DFT results

HfGe2/InAlAs2(110) Schottky junction by DFT (r2SCAN) -> interface energy 0.67 J/m²